DFT results

compound & symmetry & theory & result & measured \\
\hline
Cu$_2$GaAlSe$_4$ & I$\bar{4}$, no. 82 & r2SCAN & high-frequency dielectric constant ε$_∞$ (r2SCAN) 8.09 & CuAl0.5Ga0.5Se2 (alloy, I-42d): electronic permittivity 6.48 (single crystal, in the basal plane, from reflectivity at 3000-4000 cm-1, infrared reflectivity) \\
Sr$_2$Ag$_2$NiO$_2$Se$_2$ & I4/mmm, no. 139 & r2SCAN & maximum local moment m$_{max}$ 1.52 μ_B; magnetisation μ$_{0M}$ 0.00 T; energy change from FM to the most stable non-FM ordering -101 meV per magnetic atom & - \\